First-principles data

With CHGNet 0.3.0 (machine-learned potential), we obtain for nickeline (NiAs) (space group P6$_{3}$/mmc) (-0.75% uniaxial strain along [0001]) (remark: without LO-TO splitting) a highest phonon wavenumber at q = 0 (without LO–TO splitting) of 192 cm⁻¹.
Calculations on Si$_{2}$GeSn (space group Pmm2) (+0.75% biaxial strain in the (001) plane) with GFN1-xTB (tight binding) (remark: without LO-TO splitting) yield a highest phonon wavenumber at q = 0 (without LO–TO splitting) of 452 cm⁻¹.
Calculations on BaAgSb (space group P63/mmc) with PET-OMAD-S (machine-learned potential) (remark: without LO-TO splitting) yield a highest phonon wavenumber at q = 0 (without LO–TO splitting) of 147 cm⁻¹.
With r²SCAN, we obtain for fluorite-type NbH2 (space group Fm-3m) (-1.2% uniaxial strain along [001]) (remark: without LO-TO splitting) a highest phonon wavenumber at q = 0 (without LO–TO splitting) of 1302 cm⁻¹.